Computed values

* V6IrRh3 (space group Amm2): MACE-MPA-0 (machine-learned potential) average volume per atom 13.7 Å^3/atom
* V6AlN (space group R-3): DFT (PBEsol) average volume per atom 12.4 Å^3/atom